DFT results

* Ag2Hg2TiS4 (I-42m): PET-OMat-S (machine-learned potential) (remark: without LO-TO splitting) top zone-centre optical mode 363 cm^-1
* C2H7N3O2 (P-1), under an applied pressure of 4 GPa: r2SCAN+D3(BJ) (remark: without LO-TO splitting) top zone-centre optical mode 3324 cm^-1
* Al2InBAs4 (Cm): MACE-MPA-0 (machine-learned potential) (remark: without LO-TO splitting) top zone-centre optical mode 414 cm^-1
* Fe3As (P6_3/mmc): GGA-PBEsol (remark: without LO-TO splitting) top zone-centre optical mode 283 cm^-1
* Sc4InGaN2 (P-6m2): GGA-PBEsol (remark: without LO-TO splitting) top zone-centre optical mode 469 cm^-1
* Al2AgAsSe2 (I-4m2): GGA-PBEsol (remark: without LO-TO splitting) top zone-centre optical mode 394 cm^-1
* CuMo6Ti5 (Immm): MACE-MPA-0 (machine-learned potential) (remark: without LO-TO splitting) top zone-centre optical mode 219 cm^-1
* Ni12Co3Mn (P4/mmm): PET-OMat-S (machine-learned potential) (remark: without LO-TO splitting) top zone-centre optical mode 282 cm^-1
* Ba2TiSnO6 (Fm-3m), -2.25% biaxial strain in the (001) plane: GGA-PBEsol (remark: without LO-TO splitting) top zone-centre optical mode 799 cm^-1
* CaZnAsH (R-3m): MACE-MPA-0 (machine-learned potential) (remark: without LO-TO splitting) top zone-centre optical mode 1283 cm^-1
* C10H16N2O3S4 (C2/c): rVV10 (remark: without LO-TO splitting) top zone-centre optical mode 3139 cm^-1
* C28H14F2N4 (P-1): rVV10 (remark: without LO-TO splitting) top zone-centre optical mode 3128 cm^-1